First-principles data

We ran PBEsol on HSE06 bands+SOC on K2Ca2SbAs in P4mm and found that its electron mobility at 300 K (mean over directions) is 93.84 cm²/(V s), its electron mobility at 300 K (in the basal plane) is 99.36 cm²/(V s) and its electron mobility at 300 K (along c) is 82.79 cm²/(V s).
When ordered SrS0.5Se0.5 in P4/mmm is calculated with PBEsol on HSE06 bands+SOC, the electron mobility at 300 K (mean over directions) is 48.10 cm²/(V s), the electron mobility at 300 K (in the basal plane) is 49.38 cm²/(V s) and the electron mobility at 300 K (along c) is 45.52 cm²/(V s).
When LiScPtSi in F-43m is calculated with PBEsol on HSE06 bands+SOC, the electron mobility at 300 K (mean over directions) is 33.94 cm²/(V s), the electron mobility at 300 K (in the strained plane, on average) is 33.94 cm²/(V s) and the electron mobility at 300 K (normal to the strained plane) is 33.94 cm²/(V s).
We ran PBEsol on HSE06 bands+SOC on ordered Sc0.5Ga0.5N in P3m1 (ε_[1-100] = -3%, uniaxial) and found that its electron mobility at 300 K (mean over directions) is 855.9 cm²/(V s), its electron mobility at 300 K (along the stress) is 1013 cm²/(V s), its electron mobility at 300 K (across the stress, on average) is 777.4 cm²/(V s), its hole mobility at 300 K (mean over directions) is 29.78 cm²/(V s), its hole mobility at 300 K (along the stress) is 63.55 cm²/(V s) and its hole mobility at 300 K (across the stress, on average) is 12.89 cm²/(V s).
We ran PBEsol on HSE06 bands+SOC on ZrSiC2 in P3m1 (+2.4% biaxial strain in the (0001) plane) and found that its electron mobility at 300 K (mean over directions) is 600.7 cm²/(V s), its electron mobility at 300 K (in the strained plane, on average) is 887.1 cm²/(V s), its electron mobility at 300 K (normal to the strained plane) is 28.01 cm²/(V s), its hole mobility at 300 K (mean over directions) is 485.3 cm²/(V s), its hole mobility at 300 K (in the strained plane, on average) is 606.5 cm²/(V s) and its hole mobility at 300 K (normal to the strained plane) is 243.0 cm²/(V s).
When CaMgS2 in P4/mmm is calculated with PBEsol on HSE06 bands+SOC, the electron mobility at 300 K (mean over directions) is 71.13 cm²/(V s), the electron mobility at 300 K (in the basal plane) is 67.13 cm²/(V s) and the electron mobility at 300 K (along c) is 79.14 cm²/(V s).
We ran PBEsol on HSE06 bands+SOC on NaRhO2 in R3m and found that its electron mobility at 300 K (mean over directions) is 43.95 cm²/(V s), its electron mobility at 300 K (in the basal plane) is 48.66 cm²/(V s) and its electron mobility at 300 K (along c) is 34.53 cm²/(V s).
We ran PBEsol on HSE06 bands+SOC on ordered Mg0.5Zn0.5Se in P3m1 (ε_[0001] = -3%, uniaxial) and found that its electron mobility at 300 K (mean over directions) is 408.5 cm²/(V s), its electron mobility at 300 K (along the stress) is 344.0 cm²/(V s), its electron mobility at 300 K (across the stress, on average) is 440.8 cm²/(V s), its hole mobility at 300 K (mean over directions) is 42.30 cm²/(V s), its hole mobility at 300 K (along the stress) is 72.23 cm²/(V s) and its hole mobility at 300 K (across the stress, on average) is 27.33 cm²/(V s).
We ran PBEsol on HSE06 bands+SOC on MgZn2S3 in R3m and found that its electron mobility at 300 K (mean over directions) is 326.7 cm²/(V s), its electron mobility at 300 K (in the basal plane) is 332.6 cm²/(V s), its electron mobility at 300 K (along c) is 315.1 cm²/(V s), its hole mobility at 300 K (mean over directions) is 21.25 cm²/(V s), its hole mobility at 300 K (in the basal plane) is 28.05 cm²/(V s) and its hole mobility at 300 K (along c) is 7.650 cm²/(V s).
When ordered Sc0.5Al0.5N in R-3m ([1-100]–[11-20] shear strain: +6.75%) is calculated with PBEsol on HSE06 bands+SOC (remark: doubtful), the electron mobility at 300 K (mean over directions) is 452.8 cm²/(V s) and the hole mobility at 300 K (mean over directions) is 309.1 cm²/(V s).
We ran PBEsol on HSE06 bands+SOC on zinc silicon nitride in P3m1 (at a pressure of 3 GPa) and found that its electron mobility at 300 K (mean over directions) is 505.2 cm²/(V s), its electron mobility at 300 K (in the basal plane) is 541.5 cm²/(V s), its electron mobility at 300 K (along c) is 432.6 cm²/(V s), its hole mobility at 300 K (mean over directions) is 31.93 cm²/(V s), its hole mobility at 300 K (in the basal plane) is 41.68 cm²/(V s) and its hole mobility at 300 K (along c) is 12.43 cm²/(V s).
We ran PBEsol on HSE06 bands+SOC on ordered Sc0.5In0.5N in P-4m2 (ε_[001] = -0.75%, uniaxial) and found that its electron mobility at 300 K (mean over directions) is 691.4 cm²/(V s), its electron mobility at 300 K (along the stress) is 562.1 cm²/(V s), its electron mobility at 300 K (across the stress, on average) is 756.0 cm²/(V s), its hole mobility at 300 K (mean over directions) is 44.24 cm²/(V s), its hole mobility at 300 K (along the stress) is 50.19 cm²/(V s) and its hole mobility at 300 K (across the stress, on average) is 41.27 cm²/(V s).